{"compound": "hafnium molybdenum nitride Hf2MoN3", "space_group": "P-3m1", "system": "(0001) plane strained biaxially by -1.2%", "method": "r²SCAN", "density of states within about 0.2 eV of the Fermi level [states/eV per atom]": 0.439, "energy relative to the unstrained cell [meV/atom]": 2.821, "mean in-plane stress, positive in tension [GPa]": -3.231}
{"compound": "potassium lanthanum hafnium selenide KLaHf2Se6", "space_group": "P4/mmm", "system": "under 8 GPa", "method": "r²SCAN", "theoretical band gap [eV]": 0.26}
{"compound": "sodium nickel chloride Na2NiCl4", "space_group": "I4_1/amd", "method": "PET-OMat-S (machine-learned potential)", "lowest optical phonon at the zone centre (negative if imaginary) [cm⁻¹]": 25.34}
{"compound": "HfSSe", "space_group": "P3m1", "system": "(0001) plane strained biaxially by +0.5%", "method": "vdW-DF", "energy relative to the unstrained cell [meV/atom]": 0.537, "mean in-plane stress, positive in tension [GPa]": 0.662}
{"compound": "ruthenium nickel phosphide Ru3Ni3P4", "space_group": "Pmm2", "system": "uniaxial ε_[001] = +1.6%, ε_⊥ = 0", "method": "GGA-PBE", "density of states within about 0.2 eV of the Fermi level [states/eV per atom]": 0.526, "largest spin moment on one atom [μB]": 0.253, "energy relative to the unstrained cell [meV/atom]": 3.050, "uniaxial stress, positive in tension [GPa]": 4.583}
{"compound": "NaPF4", "space_group": "R-3m", "method": "LDA", "formation energy [eV per atom]": -2.27}
{"compound": "ZrCoP", "space_group": "F-43m", "method": "LDA", "elastic constant C44 [GPa]": 87.72, "Poisson's ratio (Hill average)": 0.289, "longitudinal speed of sound in a polycrystal [km/s]": 6.850, "transverse speed of sound in a polycrystal [km/s]": 3.734, "elastic Debye temperature [K]": 507.5}
{"compound": "MnFeCo2Ni4", "space_group": "Pmm2", "system": "+1% uniaxial strain along [001]", "method": "PET-OMat-S (machine-learned potential)", "volume [Å³ per atom]": 11.1}
{"compound": "Sn", "space_group": "P63/mmc", "method": "GGA-PBEsol", "remark": "doubtful", "density of states within about 0.2 eV of the Fermi level [states/eV per atom]": 0.051}
{"compound": "tungsten molybdenum oxide WMoO6", "space_group": "P4/mmm", "system": "under 3 GPa", "method": "GGA-PBE", "remark": "without LO-TO splitting", "highest zone-center phonon frequency [cm⁻¹]": 990}
{"compound": "aluminum vanadium carbide AlVC2", "space_group": "P3m1", "system": "(0001) plane strained biaxially by -1%", "method": "GGA-PBE", "strain normal to the (0001) plane [%]": 0.920}
{"compound": "AuCu3-type YIn3", "method": "GGA-PBEsol", "remark": "doubtful", "mean Fermi velocity [10⁵ m/s]": 6.423}
{"compound": "InB7P8", "space_group": "Pmm2", "method": "PBE+D3(BJ)", "volume [Å³ per atom]": 16.4}
{"compound": "cadmium zinc oxide Cd3ZnO4", "space_group": "C2/m", "method": "LDA", "remark": "doubtful: it includes the strain energy of another functional's geometry", "energy relative to the C2/m order [meV/atom]": -0.015}
{"compound": "Ga3Al3As2PSb3", "space_group": "P31c", "method": "SCAN", "remark": "doubtful: it includes the strain energy of another functional's geometry", "formation energy [eV per atom]": -0.31}
{"compound": "W-Ag compound W3Ag", "space_group": "P2/m", "system": "(010) plane strained biaxially by +1%", "method": "GGA-PBEsol", "density of states within about 0.2 eV of the Fermi level [states/eV per atom]": 0.715}